{"formula": "gallium nitride", "case": "pair made of a substitutional Mn impurity at the Ga site and a substitutional Cd impurity at the Ga site, charge +1, spin 1, about Cs symmetry, nucleus: Ga with 4 N at 1.92 to 2.01 Å, 3.22 Å from the atom with the most spin, mean of 2 alike", "xc": "r2SCAN on HSE06 geometries", "nuclear quadrupole coupling constant (NQCC) of gallium-69 [MHz]": 27.7, "net unpaired spin inside the atomic Voronoi polyhedron [electrons]": 0.011}